Calculated properties

amorphous oxide of Ga and Zn in the atomic ratio 1:1, Zn atom (neighbours O at 1.96, 2.00, 2.01 and 2.01 Å; nearest metal Ga at 2.69 Å; 2.57 Å from the defect) at an O vacancy (charge +1; the missing O was bonded to 2 Ga and 1 Zn; nearest metals Ga at 1.7 Å, Ga at 1.9 Å, Zn at 2.6 Å, Zn at 2.8 Å and Ga at 3.3 Å) | r2SCAN meta-GGA (remark: a learned potential made the glass; it may ionize in a larger cell; this form is never the stable one in HSE06) | s-channel spin population in the atom's projector augmented-wave sphere: 0.008 electrons | p-projected spin density integrated over the atomic PAW sphere: 0.005 electrons | d contribution to the atomic spin moment inside the PAW sphere: 0.011 electrons
SiF₃ adsorbed on the F-precovered (14.5 nm⁻²), Si-terminated (112) surface of tetragonal MoSi₂, 1.24 nm² cell | rev-vdW-DF2 (remark: this method missed its lab check on clean surfaces; the surface itself rearranges; the layer rearranges into a higher form than its reference, and a lower one may exist; an adsorbed state may be short-lived; the layer has a lower arrangement that the search missed; may include a further rebuilding of the surface) | formation energy E_f with respect to gaseous HF, SiH₄ and H₂: -3.35 eV | change in adsorption energy relative to the clean surface (positive = weaker binding): 1.27 eV
amorphous InGaZnO4 of low density (5.24 g/cm³), In atom (neighbours O at 2.11, 2.16, 2.19 and 2.29 Å; H at 1.77 Å; nearest metal Zn at 3.12 Å; 1.77 Å from the defect) at interstitial H (charge -1; as H on metal; nearest metals In at 1.8 Å, In at 2.9 Å, Zn at 3.3 Å, In at 3.4 Å and Zn at 3.5 Å) | LAK on r²SCAN geometries (remark: such values missed their lab check, which had only other elements; a learned potential made the glass; usually not the lowest form at this charge) | ¹¹⁵In quadrupolar coupling constant C_Q: -314 MHz | quadrupole asymmetry parameter η: 0.75
ferroelectric orthorhombic HfO₂, Bᵢ center, in the lowest form on its migration path | DFT (PBEsol) (remark: a rival form or path lies close; not checked against measurements) | relaxation volume (charge state -1, electron reservoir at the VBM): 6.7 Å3 | relaxation volume in charge state -1 with the Fermi level at the conduction band minimum: 4.9 Å3
oxygen vacancy (V_O) close to the interface between amorphous Al₂O₃ and amorphous SiO₂, 0.9 Å into the amorphous SiO2 from interface 1, total charge 0, reaction: Si-Si + H2 → Si-H + H-Si | HSE06 + transition-state theory with a kT/h prefactor (remark: one path at one site in one model; not checked against measurements) | log10 of the ZPE-corrected forward rate constant in s⁻¹ at 125 °C: -22.0 | log10 of the ZPE-corrected forward rate constant in s⁻¹ at 400 °C: -7.5 | log10(k_reverse [s⁻¹]) at 125 °C, incl. ZPE: -8.9 | log10(k_reverse [s⁻¹]) at 400 °C, incl. ZPE: 0.2
Mo₃Si [Pm-3n], oxygen trapped by the silicon vacancy, O next to 4 Mo, one Mo atom moved from its own site to a site of Si, including the vacancy's formation, O taken from O2 gas, removed Si referred to the pure element | PBEsol on rescaled r²SCAN geometries (remark: not checked against measurements) | E_sol (no ZPE): 2.23 eV | solution energy including r2SCAN zero-point energy: 2.27 eV
InAs [F-43m], Si_As at the ISF on the (111) plane, charge -1, relative to its site in the bulk on the polar fault's lower-energy side | r²SCAN (VASP) (remark: not checked against measurements; uncertain by about 0.005 eV from the potential step across the fault) | relative defect energy ΔE at a hexagonal (h) site 0.4 Å from the fault mid-plane towards the anion-polar face: 0.031 eV | relative energy of the site with local hexagonal stacking 3.1 Å from the fault midplane on the cation-face side: 0.037 eV | relative defect energy ΔE at a cubic (k) site 4.0 Å from the fault mid-plane towards the anion-polar face: 0.008 eV | relative defect energy ΔE at a cubic (k) site 11.1 Å from the fault mid-plane towards the anion-polar face: 0.000 eV
Ru(0001)-(2×2) with 0.25 ML of O in hcp sites, C atom (in C9H15Pt; bonded to 2 H and C, and to 2 Ru of the surface) of the adsorbed product of the step Pt(MeCp)Me3 → C9H15Pt* + H* (Pt(MeCp)Me3 dissociates at a C-H bond of the ring's methyl), coverage 0.99 per nm² | PBEsol ΔSCF on r²SCAN+rVV10 geometries (remark: its lab check passed, but had no case like this; the product may have lower forms) | C 1s XPS peak position on a Fermi-referenced binding-energy scale calibrated with one measured line: 284.07 eV